Computed values

We ran rigid-ion Morse (force field) on ordered Mg0.5Zn0.5O (R-3m) (38% unlike-species pairs, R-3m ordering) and found that its energy per atom referenced to the R-3m-ordered phase with 25% unlike pairs is -0.118 meV atom⁻¹.
We ran DFT (r2SCAN) on Ca1 O2 Zn1 (R-3m) (38% unlike-species pairs, R-3m ordering) and found that its energy per atom referenced to the R-3m-ordered phase with 25% unlike pairs is -4.950 meV atom⁻¹.